Simulation summary

Q: What does LDA give for Hf4S4Te3Se (space group P1, #1) (remark: doubtful: it includes the strain energy of another functional's geometry)?
A: The mixing enthalpy with respect to C2/m HfSSe and C2/m HfSTe is 4.410 meV/atom.